Calculated properties

Calculations on substitutional bismuth on the manganese site in MnAl intermetallic in Pm-3m (1 of 16 replaced) with r2SCAN+rVV10 (remark: doubtful) yield a total magnetic moment per cell of 47.71 Bohr magnetons.